DFT results

r²SCAN+rVV10 gives MgV2Rh3 (P4/mmm) (on the lattice of MgTi2Rh3) a DOS near E_F (about ±0.2 eV) of 0.868 states/eV per atom, a spin polarization near E_F of 85.43 % and a largest single-site spin moment (m_max) of 1.268 Bohr magnetons.
r2SCAN meta-GGA gives Zr2Si (I4/mcm) (-1.6% biaxial strain in the (001) plane) a DOS near E_F (about ±0.2 eV) of 0.484 states/eV per atom, an energy relative to the unstrained structure of 8.663 meV per atom and an average in-plane normal stress (+ tensile, − compressive) of -4.408 GPa.